Simulation summary

| Formula | System | Method | Remark | Binding energy (positive if they attract) (C_O(+6) + F_i(-1) → C_O–F_i(+5)) [eV] |
|---|---|---|---|---|
| monoclinic hafnium(IV) oxide | interstitial fluorine paired with a carbon atom occupying an oxygen lattice site | HSE06 | C_O–F_i(+5) can rearrange into a lower defect; C_O–F_i(+5) may not be converged; C_O–F_i can rearrange into a lower defect; the host may rearrange around C_O(+6); C_O(+6) may not be converged; F_i can rearrange into a lower defect | 1.51 |